Calculated properties

Cd₂PtBa (space group Cmcm, No. 63) | linear response in PBEsol | electron-phonon coupling parameter λel-ph 0.40
LaRu2P2 (space group I4/mmm) | linear response in PBEsol | electron-phonon coupling parameter λel-ph 0.68
CuBaS₄ (space group P4/m, No. 83) | linear response in PBEsol | electron-phonon coupling parameter λel-ph 0.23
ZrCu₂S₄ (space group P3̄m1, No. 164) | linear response in PBEsol | electron-phonon coupling parameter λel-ph 0.41
TiTc (space group Pm-3m) | linear response in r²SCAN | electron-phonon coupling parameter λel-ph 0.45
Ag₂SrBaRb₄ (space group R3m, No. 160) | linear response in PBEsol | electron-phonon coupling parameter λel-ph 0.15
PbTh₂Sb (space group R3̄m, No. 166) | linear response in PBEsol | electron-phonon coupling parameter λel-ph 0.26
WScC₂ (space group P6₃/mmc, No. 194) | linear response in PBEsol | electron-phonon coupling parameter λel-ph 2.10
Zn₂CuRh (space group I4/mmm, No. 139) | linear response in PBEsol | electron-phonon coupling parameter λel-ph 0.20
AlAgLi₂ (space group F4̄3m, No. 216) | linear response in PBEsol | electron-phonon coupling parameter λel-ph 0.35
In₂Mg (space group Cmmm, No. 65) | linear response in PBEsol | electron-phonon coupling parameter λel-ph 0.59
Nb₃Zr₂Se (space group P4/nmm, No. 129) | linear response in r²SCAN | electron-phonon coupling parameter λel-ph 1.23
AgSrH₃ (space group Pm3̄m, No. 221) | linear response in PBEsol | electron-phonon coupling parameter λel-ph 0.27
TaAs₂S₂ (space group P3m1, No. 156) | linear response in PBEsol | electron-phonon coupling parameter λel-ph 0.74
Ra2Pt (space group R-3m) | linear response in PBEsol | electron-phonon coupling parameter λel-ph 0.13
CuAl2-type NiZr₂ | linear response in PBEsol | electron-phonon coupling parameter λel-ph 0.77
GaPtBa₂ (space group Amm2, No. 38) | linear response in PBEsol | electron-phonon coupling parameter λel-ph 0.85
Ga₃CuLa (space group I4mm, No. 107) | linear response in PBEsol | electron-phonon coupling parameter λel-ph 0.36
IrTiSi (space group Pnma, No. 62) | linear response in PBEsol | electron-phonon coupling parameter λel-ph 0.71
Be₂CuPt (space group I4/mmm, No. 139) | linear response in r²SCAN | electron-phonon coupling parameter λel-ph 0.56
Sn₂KSb₂ (space group R3̄m, No. 166) | linear response in PBEsol | electron-phonon coupling parameter λel-ph 0.90
InNbTi (space group P6₃/mmc, No. 194) | linear response in PBEsol | electron-phonon coupling parameter λel-ph 0.32
In₂Ba (space group Imma, No. 74) | linear response in PBEsol | electron-phonon coupling parameter λel-ph 0.19
AuNa₂ (space group I4/mcm, No. 140) | linear response in PBEsol | electron-phonon coupling parameter λel-ph 0.20